First-principles data

* CoRh4 [I4/m, tetragonal], (110) face, 4.2 Å thick film: HISS (remark: doubtful) work function φ 4.19 eV
* NbTe8Zr3 [R-3m, rhombohedral]: r2SCAN+D3(BJ) average volume per atom 30.6 Å³/atom